Computed values

- ordered Cd0.25Zn0.75Te0.25S0.25Se0.5 in Amm2, No. 38: PBEsol formation enthalpy -0.53 eV/atom
- BaTe in Pm-3m, -0.5% biaxial strain in the (001) plane: r²SCAN strain energy 0.667 meV per atom, mean in-plane stress (negative in compression) -0.475 GPa